First-principles data

Q: What does PBEsol give for GaO$_{2}$SSb [P4mm]?
A: The E$_{f}$ is -1.25 eV/atom.

Q: What does PET-OMat-S (machine-learned potential) give for Bi$_{3}$Cd$_{4}$Cs [P4/mmm]?
A: The E$_{f}$ is -0.11 eV/atom.

Q: What does SevenNet-l3i5 (machine-learned potential) give for SbSe$_{2}$Sn [P2$_{1}$/m]?
A: The E$_{f}$ is -0.25 eV/atom.

Task: estimate the PET-OMat-S (machine-learned potential) result for Ge$_{2}$SeSnTe$_{2}$ [I4/mmm].
Answer: E$_{f}$ -0.19 eV/atom

Q: What does SOGGA11 give for Ta3CdN [Cmcm] (remark: doubtful: it includes the strain energy of another functional's geometry)?
A: The E$_{f}$ is -0.39 eV/atom.

Q: What does PBEsol give for BeCd$_{6}$S$_{2}$Te$_{8}$Zn$_{3}$ [P1]?
A: The E$_{f}$ is -0.42 eV/atom.

Q: What does r2SCAN+rVV10 give for FePdNi [C2/m] (remark: doubtful: it includes the strain energy of another functional's geometry)?
A: The E$_{f}$ is -0.09 eV/atom.

Task: estimate the LDA result for CoNi$_{2}$Si$_{4}$ [R-3m].
Answer: E$_{f}$ -0.47 eV/atom